DFT results

optB88-vdW//r2SCAN+rVV10 run on pristine Cu(111), tricarbonyl(trimethylenemethane)ruthenium adsorbed on a full inhibitor layer of 1,2,4-triazole (bound by triazole → C2H2N3* + ½ H2; 5.4 per nm²), in-plane cell area 1.48 nm² (remark: not checked against measurements) finished: molecular E_ads, negative for exothermic adsorption = -0.58 eV
rev-vdW-DF2//r2SCAN+rVV10 run on a-HfO₂ with an OH site density of 6.7 sites/nm², tris(methylcyclopentadienyl)yttrium adsorbed on a full inhibitor layer of aniline (bound by aniline + OH* → C6H6N* + H2O; 4.2 per nm²), in-plane cell area 1.19 nm² (remark: not checked against measurements; one patch of a glass that a learned potential made) finished: molecular E_ads, negative for exothermic adsorption = -0.76 eV
optB88-vdW//r2SCAN+rVV10 run on pristine Ru(0001), tris(acetylacetonato)ruthenium adsorbed on a full inhibitor layer of bis(dimethylamino)dimethylsilane (bound by SiMe2(NMe2)2 → SiC6H17N2* + ½ H2; 1.9 per nm²), in-plane cell area 1.57 nm² (remark: not checked against measurements) finished: molecular E_ads, negative for exothermic adsorption = -1.43 eV
rev-vdW-DF2//r2SCAN+rVV10 run on bare Co(0001), MoO2Cl2 adsorbed on a full inhibitor layer of trimethoxy(propyl)silane (bound by Si(nPr)(OMe)3 → SiC6H15O3* + ½ H2; 1.4 per nm²), less one molecule per cell,, 1.47 nm² cell (remark: not checked against measurements) finished: molecular E_ads, negative for exothermic adsorption = -2.34 eV
r2SCAN+rVV10 run on bare W(110), MoCl5 adsorbed on a full inhibitor layer of FC6H4NH2 (bound by FC6H4NH2 → C6H5NF* + ½ H2; 2.7 per nm²), less one molecule per cell,, 1.48 nm² cell (remark: not checked against measurements) finished: molecular E_ads, negative for exothermic adsorption = -5.22 eV
HSE06-D3(BJ)//r2SCAN+rVV10 run on methylated amorphous SiO₂ with 2.8 × 10¹⁴ Si-CH₃/cm² and 1.4 × 10¹⁴ OH/cm² (SiOCH model), bis(cyclopentadienyl)nickel adsorbed, in-plane cell area 1.45 nm² (remark: not checked against measurements; one patch of a glass that a learned potential made; the slab may have a lower form) finished: molecular E_ads, negative for exothermic adsorption = -0.70 eV
rev-vdW-DF2//r2SCAN+rVV10 run on hydroxylated wurtzite ZnO(0001) (5.6 bridging OH/nm²), MoCl5 adsorbed on a full inhibitor layer of aniline (bound by aniline + OH* → C6H6N* + H2O; 4.9 per nm²), in-plane cell area 1.44 nm² (remark: not checked against measurements; the adsorbed precursor is ionized, so this holds only at about one per cell; the polar slab has an unscreened field) finished: molecular E_ads, negative for exothermic adsorption = -0.79 eV
HSE06-D3(BJ)//r2SCAN+rVV10 run on rutile SnO₂(110), hydroxylated (terminal OH: 4.7 nm⁻², bridging OH: 4.7 nm⁻²), bis(ethylcyclopentadienyl)ruthenium adsorbed, in-plane cell area 1.29 nm² (remark: not checked against measurements; an electron probably moves on adsorption; sensitive to the slab's thickness) finished: molecular E_ads, negative for exothermic adsorption = -0.91 eV
r2SCAN+rVV10 run on bare TiN(100), RuO4 adsorbed on a full inhibitor layer of benzaldehyde (bound by benzaldehyde → benzaldehyde*; 2.2 per nm²), 1.78 nm² cell (remark: not checked against measurements) finished: molecular E_ads, negative for exothermic adsorption = -6.34 eV
optB88-vdW//r2SCAN+rVV10 run on disordered RuO2 layer on Ru(0001), with 3.8 OH per nm² (a model of ruthenium's native oxide), MoCl5 adsorbed on a full inhibitor layer of butanethiol (bound by BuSH + OH* → C4H9S* + H2O; 3.8 per nm²), less one molecule per cell,, 1.57 nm² cell (remark: not checked against measurements; it binds more strongly between the inhibitors; its electronic state is in doubt; one patch of a glass that a learned potential made; the adsorbed precursor is ionized, so this holds only at about one per cell; the reference layer relaxed to a lower form) finished: molecular E_ads, negative for exothermic adsorption = -1.23 eV
ωB97M-V//r2SCAN+rVV10 run on hydroxylated hexagonal La2O3(0001), with 10.0 OH per nm², tetrakis(dimethylamido)hafnium adsorbed on a full inhibitor layer of butanethiol (bound by BuSH + OH* → C4H9S* + H2O; 5.8 per nm²), less one molecule per cell,, 1.20 nm² cell (remark: not checked against measurements; the slab has a lower form; the surface has many forms, and lower ones may exist) finished: molecular E_ads, negative for exothermic adsorption = -0.89 eV
optB88-vdW//r2SCAN+rVV10 run on amorphous WO₃ with 4.1 OH/nm² (model of the native oxide on W), HfCl4 adsorbed on a full inhibitor layer of trimethoxy(propyl)silane (bound by Si(nPr)(OMe)3 + H* → SiC5H13O2* + CH4O; 2.0 per nm²), in-plane cell area 1.46 nm² (remark: not checked against measurements; one patch of a glass that a learned potential made) finished: molecular E_ads, negative for exothermic adsorption = -1.01 eV
rev-vdW-DF2//r2SCAN+rVV10 run on a-Si₃N₄ with 4.3 NH₂/nm² and 4.3 NH/nm², Mo(CO)6 adsorbed on a full inhibitor layer of octylphosphonic acid (bound by OctPO3H2 + NH2* → PC8H18O3* + NH3; 4.3 per nm²), in-plane cell area 1.16 nm² (remark: not checked against measurements; one patch of a glass that a learned potential made; the slab has a lower form) finished: molecular E_ads, negative for exothermic adsorption = -0.39 eV
r2SCAN+rVV10 run on amorphous Al2O3 with 7.2 F per nm², (1-ethyl-1,4-cyclohexadiene)(ethylbenzene)ruthenium adsorbed, 1.11 nm² cell (remark: not checked against measurements; one patch of a glass that a learned potential made; the slab has a lower form) finished: molecular E_ads, negative for exothermic adsorption = -1.46 eV
optB88-vdW//r2SCAN+rVV10 run on Si(100)-(2×1), with one H on each dimer atom, carrying the product of Si-H* + Ru(C6H6)(chd) → Si-Ru(C6H6)(chd·H)*, H2 adsorbed, in-plane cell area 1.18 nm² (remark: not checked against measurements) finished: molecular E_ads, negative for exothermic adsorption = -0.11 eV
r2SCAN+rVV10 run on amorphous TiO2 with 4.1 OH per nm², carrying the product of O-H* + MoO2(acac)2 → O-MoO2(acac)* + Hacac, H2 adsorbed, 1.46 nm² cell (remark: not checked against measurements; one patch of a glass that a learned potential made; the precursor's own reaction is doubtful) finished: molecular E_ads, negative for exothermic adsorption = -0.13 eV
optB88-vdW//r2SCAN+rVV10 run on pristine Mo(110), MoO2Cl2 adsorbed on a full inhibitor layer of pinacolborane (bound by HBpin → BC6H12O2* + ½ H2; 2.6 per nm²), in-plane cell area 1.54 nm² (remark: not checked against measurements; its electronic state is in doubt; the adsorbed precursor is ionized, so this holds only at about one per cell) finished: molecular E_ads, negative for exothermic adsorption = -1.12 eV
rev-vdW-DF2//r2SCAN+rVV10 run on pristine Rh(111), HfCl4 adsorbed on a full inhibitor layer of (dimethylamino)trimethylsilane (bound by SiMe3(NMe2) → SiC5H14N* + ½ H2; 2.0 per nm²), in-plane cell area 0.99 nm² (remark: not checked against measurements; it binds more strongly between the inhibitors; its electronic state is in doubt; r2SCAN+rVV10's magnetism here may be an artefact) finished: molecular E_ads, negative for exothermic adsorption = -0.62 eV